Sc(MeCp)3 adsorbed on Sc/Si-terminated ScSi(010) (axes c < a < b) | rev-vdW-DF2 (remark: an adsorbed state has a lower form, perhaps behind a barrier) | smallest bond length between C of the adsorbate and Sc of the surface 2.52 Å | smallest bond length between H of the adsorbate and Sc of the surface 2.13 Å | largest Sc-C bond length inside the adsorbate 2.63 Å | longest intra-adsorbate C-C bond length 1.50 Å